Calculated properties

With r²SCAN+rVV10, we obtain for P63/mcm Nb5N6(0001) on F-43m InSb(111)A a shortest interfacial contact distance of 2.50 Å and an interfacial dipole of -0.295 eV. Calculations on Fm-3m ThP(100) on Fd-3m Ge(110), fit 2 with r²SCAN+rVV10 yield a shortest interfacial contact distance of 2.90 Å and an interfacial dipole of -2.16 eV. With r²SCAN+rVV10, we obtain for LaB6(111) grown on YB12(111) a shortest interfacial contact distance of 1.71 Å. Calculations on Fm-3m Au(100) on Fm-3m BaS(100) with r²SCAN+rVV10 yield a shortest interfacial contact distance of 2.70 Å and an interfacial dipole of 2.31 eV. With r²SCAN+rVV10, we obtain for In(101) grown on K2Te(110), coincidence cell 2 a shortest interfacial contact distance of 3.03 Å and an interfacial dipole of 1.22 eV. Calculations on Al(100) grown on KTaO3(100) with r²SCAN+rVV10 yield a shortest interfacial contact distance of 1.80 Å and an interfacial dipole of 2.36 eV. With r²SCAN+rVV10, we obtain for SrSn(010) grown on KF(100) a shortest interfacial contact distance of 2.50 Å and an interfacial dipole of 2.05 eV. With r²SCAN+rVV10, we obtain for Nb2AlC(10-10) grown on Fe3Al2Si3(001) a shortest interfacial contact distance of 1.95 Å and an interfacial dipole of -0.324 eV. With r²SCAN+rVV10, we obtain for Ti5Se4(100) grown on cubic ZrO2(111) a shortest interfacial contact distance of 1.87 Å and an interfacial dipole of 0.421 eV. Calculations on Ta4AlC3(0001) grown on AlN(11-20), coincidence cell 3 with r²SCAN+rVV10 yield a shortest interfacial contact distance of 2.26 Å and an interfacial dipole of 1.48 eV. With r²SCAN+rVV10, we obtain for TbZn(110) grown on AlN(11-20) a shortest interfacial contact distance of 2.24 Å and an interfacial dipole of -0.215 eV. With r²SCAN+rVV10, we obtain for Fm-3m La(111) on Fm-3m CaF2(111), fit 2 a shortest interfacial contact distance of 2.51 Å and an interfacial dipole of 1.43 eV. Calculations on Pm-3m BaMoO3(110) on Fd-3m Bi2Ru2O7(110) with r²SCAN+rVV10 yield a shortest interfacial contact distance of 1.78 Å. With r²SCAN+rVV10, we obtain for P63/mmc Hf(10-10) on 4H SiC(10-10) a shortest interfacial contact distance of 2.26 Å and an interfacial dipole of -0.980 eV. Calculations on LiF(100) grown on cubic C(100) with r²SCAN+rVV10 yield a shortest interfacial contact distance of 2.42 Å. With r²SCAN+rVV10, we obtain for Ag3Sn(100) grown on MgS(100) a shortest interfacial contact distance of 2.88 Å and an interfacial dipole of 0.675 eV.